DFT results

DFT-r2SCAN run on CSi (#61) finished: electrons' distance to the next band at their edge = 0.56 eV, holes' least distance to the next band, among the states near their edge = 0.16 eV, hole mass in the lightest direction = 0.51 mₑ, hole mass in the heaviest direction = 1.44 mₑ, distance from the holes' edge to the other spin's = 0.00 eV, holes' distance to the next band at their edge = 0.22 eV [lab value: CSi (4H, P63mc): hole mass = 1 m_e (density-of-states)]
HSEsol run on MoO₂₈Si₈Y₇ (#1) finished: density = 4.25 g/cm³, energy above competing phases = 35 meV/atom
DFT-HSE06 run on LiSr4AgAs2Se2 (Pmmn), neutral Se vacancy, Se-rich finished: formation energy = 4.81 eV
r2SCAN+rVV10 run on Bi₂NTi₂ (#166), (0001) facet finished: surface energy = 0.20 J/m²
DFT-PBEsol run on calcite-type BO₃Sc, (101̄4) facet finished: ionization potential = 6.87 eV
DFT-r2SCAN run on BiPt₂Sm₃Y₂ (#121) finished: bulk modulus = 66 GPa
r2SCAN+rVV10, against HSE06's band edges run on Be₇HgTe₈ (#6), point defect Hᵢ finished: defect's donor level, below the conduction-band bottom = 1.34 eV, defect's acceptor level, above the valence-band top = 0.24 eV, defect's deepest level, from the nearer band edge = 0.24 eV, formation energy of interstitial H⁺ at the valence-band top = 1.66 eV
DFT-r2SCAN run on Sc4SnO (C2/c) finished: volume = 19.4 Å³ per atom
r2SCAN+rVV10 run on GeTe (#186) finished: formation energy = 0.09 eV per atom [lab value: GeTe (R3m): formation enthalpy = -7.8 kcal/mol, or -0.169 eV/atom (298 K)]
DFT-r2SCAN run on O₄SbTa (#9) finished: formation energy = -2.42 eV per atom
r2SCAN+rVV10 run on Ag2CdSiTeSe3 (Cm) finished: formation energy = -0.34 eV per atom
DFT-r2SCAN run on Bi₂CdIr₁₁NiPtSn₁₂ (#156) finished: net magnetic moment = 0.00 μB per atom
DFT-r2SCAN run on BaRuO3 (P321) finished: shear modulus = 31 GPa, Young's modulus = 83 GPa
DFT-r2SCAN run on Cu₅Li₁₂NaSn₆ (#156) finished: bulk modulus = 48 GPa
DFT-r2SCAN run on B₃V (#194), (101̄2) facet finished: surface energy = 3.10 J/m²
an optimally tuned hybrid (PBE-based, with a spin-orbit correction) run on SeO2 (Pmc21) finished: theoretical excess of the least direct gap over the band gap, by the optimally tuned hybrid = 0.31 eV
r2SCAN+rVV10 run on Cs2InGaTeS3 (C2/c) finished: bulk modulus = 24 GPa
DFT-r2SCAN run on Hf₂NaO₇Ru (#63) finished: theoretical least direct gap = 0.61 eV, theoretical band gap with spin-orbit coupling = 0.38 eV
DFT-r2SCAN run on La3CBi (Cmmm), (130) surface finished: surface energy = 0.64 J/m²
r2SCAN+rVV10 run on Cu₂NiS₈Sn₃ (#166) finished: volume = 19.4 Å³ per atom
DFT-HSE06 run on F₁₅LiTa₂Zn₂ (#158) finished: theoretical band gap = 7.39 eV
DFT-r2SCAN run on F₃H₂NZn₂ (#38) finished: density = 3.91 g/cm³, energy above competing phases = 30 meV/atom, cohesive energy = 3.48 eV/atom
DFT-r2SCAN run on Ge₄H₃Mg₂Sc₂SrTb₃ (#129) finished: bulk modulus = 66 GPa
DFT-r2SCAN run on N₂Sn₂Sr₅Zn (#123) finished: formation energy = -0.72 eV per atom
DFT-r2SCAN run on NiP3 (Im-3), (301) surface, no spin finished: surface energy = 0.97 J/m²
r2SCAN+rVV10 run on CsScTe₂ (#164) finished: formation energy = -1.47 eV per atom
r2SCAN+rVV10 run on BeO₆P₂ (#12) finished: shear modulus = 26 GPa, Young's modulus = 61 GPa
DFT-r2SCAN run on B₁₂Mg₈O₂₅Te (#215) finished: formation energy = -2.65 eV per atom
DFT-r2SCAN run on Sn(PO₄)(OH)·H₂O (#14) finished: formation energy = -1.65 eV per atom
DFT-HSE06 run on Bi2MgS4 (Fd-3m) finished: volume = 26.0 Å³ per atom
r2SCAN+rVV10 run on CdS₂Sr (#166) finished: formation energy = -1.58 eV per atom
DFT-HSE06 run on Be₂S₃Zn (#36) finished: theoretical least direct gap = 4.91 eV